First-principles data

We ran DFT (PBE) on the (001) face of ferrite (Fe) (14.2 Å film) and found that its spin polarization near EF is -0.94 % and its highest spin moment of any atom is 2.932 Bohr magnetons.
When the (111) surface of L12 FeNi3 (Pm-3m) (4.0 Å film) is calculated with DFT (PBEsol) (remark: doubtful), the spin polarization near EF is -74.09 %.